First-principles data

* ScYTa2O8 (C2): DFT-PBEsol (remark: doubtful) electron effective mass 1.37 m₀
* InHgO (Cmme, no. 67): DFT-PBE ρ 7.715 g/cm3, average nearest-neighbour interatomic distance 2.264 Å, unit-cell edge length a 6.450 Å, b lattice parameter 6.815 Å, lattice parameter c 6.490 Å, avg. NN distance at the Hg site (2 neighbors) 2.113 Å